| crystal | system | theory | remark | result |
|---|---|---|---|---|
| m-HfO2 | oxygen-site phosphorus (P_{O}), Wyckoff position 4e, coordinated by 3 Hf and 1 O at an average distance of 2.19 Å | r2SCAN with HSE06 band edges | such peaks were too low in GaN; this method missed its lab check on levels | PL band maximum ħω_max for radiative capture of a VBM hole in charge state -1 2.26 eV |
| trigonal LiNbO3 | niobium-site titanium (Ti_{Nb}) | r2SCAN with HSE06 band edges | such peaks were too low in GaN; this method missed its lab check on levels | photoluminescence peak energy for radiative recombination of a conduction-band electron with the defect in charge state 0 2.78 eV |